Calculated properties

revPBE gives Co4NbTi (F-43m, #216) a near-Fermi-level density of states (DOS, window half-width ≈ 0.4 eV) of 1.434 states/eV per atom, an electron spin polarization in an energy window around E_F of -11.08 % and a maximum site-projected spin moment of 0.419 μB.
r2SCAN meta-GGA predicts that a Fe dopant on a Ni site in orthorhombic NiGe (doped with 25% iron) has a near-Fermi-level density of states (DOS, window half-width ≈ 0.4 eV) of 0.349 states/eV per atom, an electron spin polarization in an energy window around E_F of -16.24 %, a total spin moment per cell of 1.273 μB and a maximum site-projected spin moment of 1.628 μB.
RPBE predicts that a neutral W vacancy in NbWO4 (Cmmm) (24-atom cell) has a near-Fermi-level density of states (DOS, window half-width ≈ 0.4 eV) of 0.329 states/eV per atom.
DFT (PBEsol) predicts that TiZrHf2N4 (P2/m, #10) has a near-Fermi-level density of states (DOS, window half-width ≈ 0.4 eV) of 0.363 states/eV per atom, a shear modulus (VRH average) of 171.0 GPa, a Hill-averaged Young's modulus of 425.7 GPa and a Poisson's ratio from the Hill-averaged bulk and shear moduli of 0.244.
DFT (PBE) gives a Ta dopant on a Nb site (site 1 of 2) in TiNbSiGe (Pmmm, #47) (doped with 12.5% tantalum) a near-Fermi-level density of states (DOS, window half-width ≈ 0.4 eV) of 0.516 states/eV per atom.
r2SCAN meta-GGA predicts that NiPdSi2 (P21/m, #11) has a near-Fermi-level density of states (DOS, window half-width ≈ 0.4 eV) of 0.300 states/eV per atom.
r2SCAN meta-GGA predicts that the neutral Ta vacancy in TaN (P-3m1, #164) (36-atom host supercell) has a near-Fermi-level density of states (DOS, window half-width ≈ 0.4 eV) of 0.300 states/eV per atom.
DFT-LDA predicts that a N dopant on an O site in rutile-type RuO2 (sublattice concentration 1/16) has a near-Fermi-level density of states (DOS, window half-width ≈ 0.4 eV) of 0.660 states/eV per atom.
DFT (PBEsol) predicts that the neutral Si vacancy (8-fold site) in Al8C3Si3 (P-1, #2) (28-atom host supercell) has a near-Fermi-level density of states (DOS, window half-width ≈ 0.4 eV) of 0.247 states/eV per atom.
DFT (PBEsol) predicts that a Cu dopant on a Co site (next to 3 Co, 4 Fe and 5 Ni) in Ni5Co4Fe3 (Pm, #6) (sublattice concentration 1/8) has a near-Fermi-level density of states (DOS, window half-width ≈ 0.4 eV) of 0.859 states/eV per atom, an electron spin polarization in an energy window around E_F of -46.21 %, a total spin moment per cell of 32.97 μB and a maximum site-projected spin moment of 2.693 μB.
r2SCAN meta-GGA predicts that Fe substituting for Co in CoSe (P-3m1) (1 in 18) (remark: doubtful) has a near-Fermi-level density of states (DOS, window half-width ≈ 0.4 eV) of 0.776 states/eV per atom.
DFT (PBEsol) gives a neutral Mo vacancy in NbWMo (P3m1) (27-atom cell) a near-Fermi-level density of states (DOS, window half-width ≈ 0.4 eV) of 0.653 states/eV per atom.
r²SCAN+D3(BJ) gives AlGa2AsSb2 (F222, #22) a near-Fermi-level density of states (DOS, window half-width ≈ 0.4 eV) of 0.343 states/eV per atom.
DFT (PBE) gives a two-dimensional crystal of PtSe2 (remark: doubtful: the average over energy may be far from the value at the Fermi level itself, and can even change the other way) a near-Fermi-level density of states (DOS, window half-width ≈ 0.4 eV) of 0.015 states/eV per atom.
DFT-LDA gives a Zn dopant on an Al site (next to 8 Al, 1 Co and 4 Ti) in Al3CoTi2 (P4mm, #99) (doped with 8.33% zinc) a near-Fermi-level density of states (DOS, window half-width ≈ 0.4 eV) of 0.787 states/eV per atom, an electron spin polarization in an energy window around E_F of -0.19 %, a total spin moment per cell of 0.355 μB and a maximum site-projected spin moment of 0.117 μB.
DFT (PBEsol) gives Al2GaScAs4 (I4/mmm, #139) (remark: doubtful) a near-Fermi-level density of states (DOS, window half-width ≈ 0.4 eV) of 0.391 states/eV per atom.
PBE+D3(BJ) predicts that a Cd dopant on a Tl site in InTlLi5 (R3m, #160) (sublattice concentration 1/4) has a near-Fermi-level density of states (DOS, window half-width ≈ 0.4 eV) of 0.331 states/eV per atom.
DFT-LDA gives TiZr3HfN5 (R3m, #160) a near-Fermi-level density of states (DOS, window half-width ≈ 0.4 eV) of 0.323 states/eV per atom.
WC gives a Mo dopant on a Ti site in TiSb2 (I4/mcm, #140) (sublattice concentration 1/8) a near-Fermi-level density of states (DOS, window half-width ≈ 0.4 eV) of 0.541 states/eV per atom.
TPSS gives a Ni dopant on a Si site in Ru2LaSi2 (I4/mmm, #139) (sublattice concentration 1/10) a near-Fermi-level density of states (DOS, window half-width ≈ 0.4 eV) of 0.600 states/eV per atom.
DFT (PBEsol) predicts that the neutral Sb vacancy (5-fold site) in ThSb2 (Cmme, #67) (24-atom supercell at +1.5% (110) epitaxial strain) has a near-Fermi-level density of states (DOS, window half-width ≈ 0.4 eV) of 0.459 states/eV per atom.
DFT-LDA gives a Bi dopant on a Sn site (next to 4 S and 2 Te) in Sn2S3Te (Ima2, #46) (doped with 25% bismuth) a near-Fermi-level density of states (DOS, window half-width ≈ 0.4 eV) of 0.291 states/eV per atom.
PW91 predicts that InAg4Y (F-43m, #216) (remark: doubtful) has a near-Fermi-level density of states (DOS, window half-width ≈ 0.4 eV) of 0.140 states/eV per atom.
r²SCAN+rVV10 gives SnW2NbS8 (P-6m2, #187) a near-Fermi-level density of states (DOS, window half-width ≈ 0.4 eV) of 0.220 states/eV per atom.